Simulation summary

With r²SCAN, we obtain for a neutral indium antisite on the tantalum site (InTa) in InNi₆Ta (P4/mmm, tetragonal) (simulation box of 32 atoms) a mean radial shift ⟨Δr⟩ of the defect's first neighbours (negative if inward) of 0.042 Å and a largest displacement magnitude among host-lattice atoms of 0.046 Å.
Calculations on a Ni₅Pt₆Mo(0 0 1) slab (Immm, orthorhombic) (11.4 Å thin film) with EAM (force field) yield a surface formation energy of 2.35 J m⁻².
With r²SCAN, we obtain for titanium replacing zirconium (TiZr) in ZrAg₂Rb₂S₂Se₂ (C2, monoclinic) (1 in every 4 substituted) an a-axis lattice constant of 6.156 Å, a b of 13.74 Å, a c lattice constant of 6.135 Å, an avg. dopant–NN distance (4 neighbors) of 2.362 Å and a per-atom volume change ΔV/V0 of -1.028 %.
Calculations on Au₄Ni₅ (I4/mmm, tetragonal) with MACE-MPA-0 (machine-learned potential) yield an elastic modulus C44 of 74.15 GPa, a highest zone-center phonon frequency of the computed cell of 211.2 1/cm, a VRH Poisson's ratio of 0.348, an aggregate compressional wave velocity VP of 3.944 km/s, a vt (polycrystal) of 1.902 km/s and a θD from elastic constants of 263.3 K.
With HSE, we obtain for nitrogen replacing oxygen (NO) (site 4 of 8) in Ti₄LaCa₃O₁₂ (Pm, monoclinic) (1 in every 24 substituted) an average DOS within approximately ±0.4 eV of the Fermi level of 0.138 states/eV per atom.
With GGA-PBEsol, we obtain for a neutral magnesium antisite on the zirconium site (MgZr) in ZrMg₃ (P4/mmm, tetragonal) (32-atom supercell, Zr-rich conditions) an E_f of 0.18 eV.
Calculations on CoCr₂B₂ (P4/mbm, tetragonal) with BEEF-vdW yield a theoretical bandgap energy of 0.00 eV.
With GGA-PBEsol, we obtain for Ni₄Ru₈VTi₃ (I4/mmm, tetragonal) an aggregate compressional wave velocity VP of 6.503 km/s, a vt (polycrystal) of 3.487 km/s and a θD from elastic constants of 495.6 K.